(110)-oriented rutile TiO2 whose chlorinated surface holds 2.6 terminal and 2.6 bridging Cl ligands per square nanometre, etch step *TiCl + HCl(g) → *TiCl-Cl + H (on 1 O) (HCl splitting its H-Cl bond), surface area of 1.15 nm² per cell
functional: rev-vdW-DF2//r²SCAN+rVV10
remark: not checked against measurements; a higher saddle may lie on the way; includes the strain of a crowded layer; sensitive to the slab's thickness; the saddle covers only a later part of the step
E_a from the adsorbed state: 0.08 eV
transition state energy with respect to the separated reactants: -0.47 eV
effective barrier, defined as the largest rise from any state to a later state: 0.08 eV

wurtzite AlN with Sc on 33.3% of the cation sites, (0001) film at 0% biaxial strain, one quasi-random Al32Sc16N48 cell
functional: r²SCAN+rVV10
remark: this method missed its lab check
basal-plane high-frequency permittivity ε_∞,11, 3 ∥ c: 4.97
electronic contribution-only relative permittivity ε_∞,33, 3 ∥ c: 5.21

MgO (space group Fm-3m), interstitial N, charge -1
functional: DFT (PBEsol)
nearest-neighbor N–O distance: 1.45 Å
distance between N and its 2 nearest Mg neighbours: 1.91 Å
3rd shortest N–Mg interatomic distance: 2.03 Å
distance between N and its 4th closest Mg neighbour: 2.14 Å

bare, unpassivated (110) RuAl, C atom (bonded to H, C and N, and to Ru of the surface) of intact adsorbed pyridine, areal coverage of 1.00 per square nanometer
functional: PBEsol ΔSCF on r²SCAN+rVV10 geometries
remark: its lab check passed, but had no case like this
C 1s core-level binding energy relative to E_F (calibrated against one experimental peak): 285.05 eV